Q: What does DFT (PBEsol) give for LaCoAlGa intermetallic (Cmc2_1) (remark: doubtful)?
A: The mean nearest-neighbour distance is 2.481 Å and the b-axis lattice constant is 9.797 Å.

Task: estimate the DFT (r2SCAN) result for Ag3TlGa2S6 (I-4) (on the lattice of Ag3TlGa2Se6).
Answer: mean nearest-neighbour distance 2.473 Å and mean bond length between the S site and its 4 nearest neighbours 2.586 Å

Task: estimate the DFT (r2SCAN) result for barium gallium selenide (Ba2GaSe) (Cmcm) (+3% shear, axes [100] and [001]).
Answer: mean nearest-neighbour distance 3.124 Å, d_min(Ba–first shell) 3.250 Å and distance from barium to the furthest atom in its first coordination sphere 3.555 Å

Q: What does DFT (r2SCAN) give for barium niobium oxide (BaNb2O6) (Pmma) (+1.6% biaxial (010) strain at constant perpendicular cell length)?
A: The mean nearest-neighbour distance is 2.069 Å, the d_min(Ba–first shell) is 2.823 Å and the distance from barium to the furthest atom in its first coordination sphere is 2.961 Å.

Task: estimate the r2SCAN+D3(BJ) result for C4H6Se4 (P2_1/c).
Answer: mean nearest-neighbour distance 1.354 Å and average distance from the Se site to its first coordination shell 1.892 Å

Task: estimate the r2SCAN+D3(BJ) result for W2S3Se (Cm) (+2.4% biaxial strain in the (100) plane, other dimensions held).
Answer: mean nearest-neighbour distance 2.441 Å, d_min(W–first shell) 2.415 Å and distance from tungsten to the furthest atom in its first coordination sphere 2.547 Å

Task: estimate the r2SCAN+D3(BJ) result for CN6O (Pnma).
Answer: mean nearest-neighbour distance 1.180 Å, d_min(C–first shell) 1.217 Å and distance from carbon to the furthest atom in its first coordination sphere 1.217 Å

Task: estimate the DFT (r2SCAN) result for strontium titanium aluminum oxide (Sr3TiAl2O9) (P-3m1) (uniaxial ε_[0001] = +3%, ε⊥ = 0).
Answer: mean nearest-neighbour distance 2.083 Å, d_min(Sr–first shell) 2.711 Å and distance from strontium to the furthest atom in its first coordination sphere 2.794 Å

Q: What does DFT (PBEsol) give for L12 Fe3Ga (Pm-3m) (-2.25% uniaxial strain along [111], other dimensions held)?
A: The mean nearest-neighbour distance is 2.506 Å, the d_min(Fe–first shell) is 2.506 Å and the distance from iron to the furthest atom in its first coordination sphere is 2.544 Å.

Task: estimate the HSE06+D3 result for N (P6_3/mmc) (+2% biaxial (0001) strain at constant perpendicular cell length).
Answer: mean nearest-neighbour distance 1.102 Å, d_min(N–first shell) 1.102 Å and distance from nitrogen to the furthest atom in its first coordination sphere 1.102 Å

Q: What does DFT (r2SCAN) give for ZnPo (P6_3mc) (+3% biaxial (0001) strain at constant perpendicular cell length)?
A: The mean nearest-neighbour distance is 2.776 Å, the d_min(Zn–first shell) is 2.776 Å and the distance from zinc to the furthest atom in its first coordination sphere is 2.801 Å.

Q: What does DFT (r2SCAN) give for CaLaPt2Ni6B2 (P6/mmm) (+2% biaxial (0001) strain at constant perpendicular cell length)?
A: The mean nearest-neighbour distance is 2.288 Å, the d_min(La–first shell) is 3.036 Å and the distance from lanthanum to the furthest atom in its first coordination sphere is 3.036 Å.

Q: What does hybrid DFT (HSE06) give for rhombohedral GeTe (+3% shear, axes [1-100] and [11-20])?
A: The mean nearest-neighbour distance is 2.802 Å, the d_min(Ge–first shell) is 2.802 Å and the distance from germanium to the furthest atom in its first coordination sphere is 3.282 Å.

Q: What does DFT (PBEsol) give for Sr2Rh4NiP3 (P-4m2) (+2% biaxial strain in the (100) plane, other dimensions held)?
A: The mean nearest-neighbour distance is 2.549 Å, the d_min(Rh–first shell) is 2.374 Å and the distance from rhodium to the furthest atom in its first coordination sphere is 2.484 Å.

Task: estimate the DFT (PBEsol) result for Ba2InBi5 intermetallic (I4mm) (uniaxial ε_[110] = -3.6%, ε⊥ = 0).
Answer: mean nearest-neighbour distance 3.368 Å, d_min(Ba–first shell) 3.477 Å and distance from barium to the furthest atom in its first coordination sphere 3.606 Å

Q: What does DFT (r2SCAN) give for Na2BeGeP2 (P3m1) (at the lattice parameters of Na2BeGeAs2)?
A: The mean nearest-neighbour distance is 2.576 Å and the mean bond length between the P site and its 3 nearest neighbours is 2.329 Å.